{"formula": "A15 V3Au", "sg": "Pm-3n", "case": "Co substituting for Au, 1 in 8", "xc": "DFT (PBEsol)", "substitution energy [eV]": -0.46}
{"formula": "tetragonal ErPd2Si2", "sg": "I4/mmm, #139", "case": "calcium-for-erbium substitution, 1 out of 5", "xc": "DFT (PBEsol)", "density of states within about 0.4 eV of the Fermi level [states/eV per atom]": 1.148, "spin polarisation near the Fermi level [%]": -54.51, "net spin moment of the cell [μB]": 10.16, "largest spin moment on one atom [μB]": 2.571}